First-principles data

bare monoclinic HfO2(-111), O atom (bonded to C, and to Hf of the surface) of intact adsorbed EtCOOH, coverage 0.76 per nm² by r2SCAN on r2SCAN+rVV10 geometries (remark: at best metastable, as a reacted form is lower; a bond of the surface opens) → ground-state partial charge on O from Bader analysis -1.28 e, final-state partial charge on O from Bader analysis, including the charge of the core hole -0.73 e, increase in the adsorbate's Bader electron population with the core hole (an overestimate of the charge transfer) 0.32
anatase titanium dioxide, Y-for-Ti substitution complexed with an Al-for-Ti substitution (Y_Ti–Al_Ti), in the q = 0 charge state by DFT-r2SCAN → Bader charge of one O atom 3.1 Å from the defect center -1.20 e, mean QTAIM charge q(Ti) of 2 atoms 3.5 Å from the centre of the defect 2.32 e, Bader charge of one O atom 3.6 Å from the defect center -1.31 e, Bader charge of one O atom 4.1 Å from the defect center -1.19 e, Bader charge of one O atom 5.9 Å from the defect center -1.12 e